Simulation summary

Calculations on Ca₂Sb₂Sr [P-3m1] with AFQMC yield a cohesive energy of the solid of 3.351 eV atom⁻¹. Calculations on Cu₃Sc₂Ti [Cmmm] (lattice fixed to that of Sc₂TiPd₃) with HSE03 yield a magnetic moment per atom of 0.3 μ_B/atom. Calculations on In3GaAlP5 [R3m] with GFN1-xTB (tight binding) yield a cell volume per atom of 25 Å3/atom. With HSE06 hybrid DFT, we obtain for Al₂B₅N₆P [R3m] ((0001) in-plane biaxial strain of +3%, no out-of-plane cell relaxation) a calculated energy band gap of 0.8 eV. Calculations on Sc3Ir2Sn3 [P-62m] with GAM yield a density of states within about 0.2 eV of the Fermi energy of 0.361 states/eV per atom. Calculations on Cu₃Ni [I4/mmm] with DFT (PBEsol) yield a resistivity ρ at 300 K of 2 μΩ-cm. Experiment gives Cu0.75Ni0.25 (alloy, Fm-3m) a resistivity of 30.6 μΩ cm (polycrystal, 293 K, annealed, nominal composition). With MACE-MPA-0 (machine-learned potential), we obtain for BiRbSTe [R3m] a formation energy per atom of -0.7 eV atom⁻¹. With DFT (PBEsol), we obtain for Cu₃FeN₆Si₆ [P-31m] a lowest optical-branch frequency at the BZ center (negative for an imaginary mode) of -93.35 cm^-1. With rVV10, we obtain for ZrTiSe2Te2 [P3m1] (+1% uniaxial strain along [11-20]) (remark: without LO-TO splitting) a highest-frequency Γ mode without LO–TO splitting of 259 cm^-1. With r2SCAN meta-GGA, we obtain for HNaS [P2₁/m] a cell volume per atom of 17 Å3/atom. With Stillinger-Weber (force field), we obtain for ordered CdS₀.₈Se₀.₂ [I-4] a lowest optical-branch frequency at the BZ center (negative for an imaginary mode) of 116.7 cm^-1. With BEEF-vdW, we obtain for PtSeTe [P2/m] a density of states within about 0.4 eV of the Fermi energy of 0.354 states/eV per atom.